Simulation summary

formula, space group, system, functional, remark, result
InAl3N3As, P3m1, -, BEEF-vdW, -, density of states within about 0.2 eV of the Fermi level 0.133 states/eV per atom
LaCu2Ga3, P6/mmm, "+1.6% biaxial strain in the (10-10) plane, other dimensions held", DFT (PBEsol), without LO-TO splitting, highest zone-center phonon frequency 239 cm-1
Ni2Pt, P-3m1, -, PET-OMat-S (machine-learned potential), -, volume 12.7 Å³/atom
Ta2VB4, Immm, -, mBEEF, -, formation energy -0.71 eV/atom
Rb2Cd2H4ClF, I4/mmm, -, PET-MAD-S 1.6 (machine-learned potential), -, shear modulus (Hill average) 21.05 GPa; Young's modulus (Hill average) 53.63 GPa; elastic constant C11 105.9 GPa; elastic constant C12 10.15 GPa; elastic constant C13 16.80 GPa; elastic constant C33 63.60 GPa
Lu4O, Pm-3m, -, OFR2, -, formation energy -1.09 eV/atom
LiZrRuSb, F-43m, -, PET-OMAD-S (machine-learned potential), -, volume 16.2 Å³/atom
BaCu2BP, I4mm, -, DFT-LDA, -, volume 16.7 Å³/atom
RhCuAl4, P3m1, -, DFT (PBEsol), -, phonon-limited resistivity at 300 K 7.7 μΩ cm
Li2TlPO4, I-42m, -, hybrid DFT (HSE06), -, formation energy -2.11 eV/atom
B5P2AsBi2, C2, -, PET-OMat-S (machine-learned potential), -, bulk modulus 115 GPa
Y4S, R-3m, -, MACE-MPA-0 (machine-learned potential), -, lowest optical phonon at the zone centre (negative if imaginary) 43.58 cm⁻¹